BaCaGe2O6 in Fm-3m was studied in HSE12, where its calculated smallest valence-to-conduction band gap at the same k-point equals 2.481 eV and its directional harmonic mean hole mass ⟨1/mh*⟩⁻¹ equals 0.916 m0.

cubic PbSi7C8 in F-43m was studied in HSE06, where its calculated smallest valence-to-conduction band gap at the same k-point equals 2.312 eV.

Within r2SCAN, 4H-SiC in P63mc (-1% biaxial strain in the (10-10) plane) is found to have a calculated smallest valence-to-conduction band gap at the same k-point of 3.764 eV. Measurements on unstrained SiC (3C, F-43m) find a smallest direct gap of 6.0 eV (298 K).

Hf2Ru3Sn in P-3m1 was studied in HSE06, where its calculated smallest valence-to-conduction band gap at the same k-point equals 0.976 eV and its directional harmonic mean hole mass ⟨1/mh*⟩⁻¹ equals 0.234 m0.